Calculated properties

[r2SCAN+D3(BJ)-ATM] hafnium niobium telluride (Hf2NbTe6), neutral vacancy on the Te sublattice (VTe) (next to 1 Hf and 2 Nb) in a sheet, periodic cell with 27 atoms: DOS within ~0.4 eV of E_F = 0.375 states/eV per atom
[HSE06] scandium telluride (Sc5Te3) [P63/mcm, #193]: DOS within ~0.4 eV of E_F = 0.625 states/eV per atom
[r²SCAN] Ti4AlGeC2 [P-6m2], neutral Al-on-Ti antisite (site 1 of 2), 32-atom cell: DOS within ~0.4 eV of E_F = 0.365 states/eV per atom
[BEEF-vdW] Sr2IrPtSn4 [Amm2]: DOS within ~0.4 eV of E_F = 0.429 states/eV per atom
[r²SCAN] Hf-Fe-Ga compound Hf3Fe8Ga [Cm, #8]: DOS within ~0.4 eV of E_F = 0.605 states/eV per atom, degree of spin polarisation around E_F = -18.34 %, maximum local spin moment = 2.421 μB
[LDA] tantalum silicide (TaSi2) [P3212, #153], W on the Si site (WSi), 1 of 18 replaced: DOS within ~0.4 eV of E_F = 0.346 states/eV per atom
[r²SCAN] Fe6SiGe2 [P31m, #157]: DOS within ~0.4 eV of E_F = 0.466 states/eV per atom, degree of spin polarisation around E_F = -57.05 %, maximum local spin moment = 2.666 μB
[HSE12s] D022 TiAl3, In on the Ti site (InTi), 1 of 16 replaced: DOS within ~0.4 eV of E_F = 0.353 states/eV per atom
[PBEsol] La-Sc-Sn compound La3ScSn12 [P4/mmm, #123], neutral vacancy on the La sublattice (VLa) (site 1 of 2), periodic cell with 32 atoms: DOS within ~0.4 eV of E_F = 0.543 states/eV per atom
[PBEsol] CrCo2In [Fm-3m], Sn substituting for In, 1 in 8: DOS within ~0.4 eV of E_F = 1.102 states/eV per atom, degree of spin polarisation around E_F = 67.57 %, total magnetization of the cell = 25.81 μB, maximum local spin moment = 1.834 μB
[PBEsol] Cd2Sn2S3Te [P4mm, #99]: DOS within ~0.4 eV of E_F = 0.176 states/eV per atom
[PBEsol] Hf-Au compound Hf3Au5 [P4/mmm, #123], neutral vacancy on the Au sublattice (VAu) (site 3 of 3), periodic cell with 32 atoms: DOS within ~0.4 eV of E_F = 0.548 states/eV per atom